Computed values

r2SCAN meta-GGA run on Zn5La2Ge3 (space group Ibam, no. 72) finished: nearest-neighbour Zn–Ge distance = 2.48 Å, Zn–Zn nearest-neighbor distance = 2.53 Å, nearest-neighbour La–Ge distance = 3.24 Å
r2SCAN meta-GGA run on Ca2ScRh7P3 (space group I-4m2) finished: imaginary part of the interband dielectric function at 3 eV = 11, imaginary part of the interband dielectric function at 5 eV = 6.2
r2SCAN meta-GGA run on AgNa2RbF8 (space group P-1, no. 2) finished: mean Bader charge on rubidium atoms = 0.92 e, mean Bader charge on sodium atoms = 0.92 e, mean Bader charge on silver atoms = 1.79 e, mean Bader charge on fluorine atoms = -0.57 e
r2SCAN meta-GGA run on Hf3BSe3 (space group P2_1/m, no. 11) finished: mean Bader charge on hafnium atoms = 1.87 e, mean Bader charge on boron atoms = -2.22 e, mean Bader charge on selenium atoms = -1.13 e
r2SCAN+rVV10 run on ordered La3AsTe0.5S1.5 (space group C2/m, no. 12) (remark: metallic, and in good metals electrons carry most of the heat) finished: Pugh's ratio B/G = 1.81, v_l = 4.70 km/s, transverse speed of sound = 2.65 km/s, mean sound speed = 2.95 km/s, Debye temperature T_D = 289 K, minimum lattice thermal conductivity = 0.60 W/mK
r2SCAN meta-GGA run on IrSrO3 (space group P6_3/mmc, no. 194) finished: N(E_F) with SOC = 0.37 per eV per atom
r2SCAN meta-GGA run on Mo2TbKO8 (space group Pbcn, no. 60) finished: VB1–VB2 splitting = 0.00 eV
r2SCAN meta-GGA run on MgZrTi2N (space group P4/mmm) finished: mean Bader charge on magnesium atoms = 1.43 e, mean Bader charge on zirconium atoms = 0.18 e, mean Bader charge on titanium atoms = 0.34 e, mean Bader charge on nitrogen atoms = -2.29 e
r2SCAN+U run on IrMnO4 (space group Cmmm, no. 65) finished: product of resistivity and electron mean free path along the least favourable axis = 82.0 ×10⁻¹⁶ Ω m², transport spin polarization P_t = 50 %
r2SCAN meta-GGA run on NaAlB14 (space group Imma) finished: cell volume per atom = 7.8 Å³ per atom
r2SCAN meta-GGA run on RaB2C2 (space group I4/mcm, no. 140) finished: hole effective mass in the ab plane = 0.37 m0, effective hole mass along the crystallographic c axis = 0.73 m0
r2SCAN meta-GGA run on Ga4Ir2Ru (space group I4/mmm, no. 139) finished: incompressibility = 197 GPa